Simulation summary

formula; space group; system; theory; density of states within about 0.2 eV of the Fermi level [states/eV per atom]; mean Fermi velocity [10⁵ m/s]
LiRu2Si; Fm-3m; with the lattice vectors of LiCo2Si; WC; 0.728; 6.574